At the VASP (r2SCAN) with the Fermi model level, 20-nm-thick silicon film containing 1×10²¹ phosphorus atoms/cm³ on a wafer with 1×10¹⁷ boron atoms/cm³ after 0.001 seconds at 1250 °C with 2.1 times as many interstitials shows a drive-in of 13.3 nm, a sheet resistance Rs of 191 Ω/sq, an abruptness at the junction of 0.892 nm/decade and an active surface dopant concentration Ns of 33.8 10¹⁹ cm⁻³. According to VASP (r2SCAN) with the Fermi model, Si wafer with 1×10¹⁸ atoms/cm³ In in the bulk and 1×10²¹ atoms/cm³ As initially in the top 20 nm after a 950 °C, 8 s drive-in at 3× the interstitial level has a drive-in of 5.69 nm, a sheet resistance Rs of 542 Ω/sq, an abruptness at the junction of 0.871 nm/decade and an active surface dopant concentration Ns of 7.79 10¹⁹ cm⁻³. According to our DFT code (PBEsol), a layer of silicon 35 nm thick, doped with 3×10²⁰ cm⁻³ arsenic on a substrate with 1×10¹⁸ cm⁻³ boron and held at 1250 °C for 0.05 s with the interstitial concentration scaled by a factor of 5 has a drive-in of 10.6 nm, a sheet resistance Rs of 152 Ω/sq, an abruptness at the junction of 1.56 nm/decade and an active surface dopant concentration Ns of 24.6 10¹⁹ cm⁻³.